Calculated properties

Crystal; Symmetry; Case; Functional; Remark; Result
L12 Au₃Pt; -; -; LDA; -; density of states within about 0.2 eV of the Fermi level 0.472 states/eV per atom
PtTiSe₂Te₂; Pm; two-dimensional structure, 2 monolayers; r2SCAN+rVV10; doubtful; work function 4.4 eV
NiTiS₂; Imm2; -; LDA; doubtful: it includes the strain energy of another functional's geometry; formation energy -1.2 eV per atom
Ge₅Si; I4̄m2; (100) facet, H-passivated thin film, t = 6.1 Å; LDA; -; electron affinity 3.5 eV
zinc-blende Si₀.₅Ge₀.₅; -; (110) facet, H-passivated thin film, t = 9.8 Å; PBE+D2; -; electron affinity 3.4 eV
SnSi5Ge10; Imm2; -; PET-OMat-S (machine-learned potential); -; "shear modulus (Hill average) 44.83 GPa; Young's modulus (Hill average) 108.3 GPa; highest zone-centre vibration of the computed cell 418.6 cm⁻¹; energy of mixing from Sn3Ge5 and Si3Ge5 in the Amm2 structure 19.21 meV/atom"
ordered SnS₀.₅Se₁.₅; C2/m; -; PET-MAD-S 1.6+D3(BJ) (machine-learned potential); without LO-TO splitting; highest zone-center phonon 303 cm⁻¹
InAl2P2As; P3m1; (11-20) surface, 4.0 Å film; PET-MAD-S 1.6 (machine-learned potential); -; surface energy 0.7 J/m²